Computed values

WC predicts that RuAlGa [Fdd2] (remark: doubtful: it includes the strain energy of another functional's geometry) has an energy of mixing ΔE_mix (reference states: RuAl2 and RuGa2, both in space group Fddd) of -21.01 meV atom⁻¹. DFT-PBEsol gives ordered RuAl0.5Ga1.5 [C2, No. 5] (remark: doubtful: two programs disagree under PBEsol) an energy of mixing ΔE_mix (reference states: RuAl2 and RuGa2, both in space group Fddd) of -0.972 meV atom⁻¹.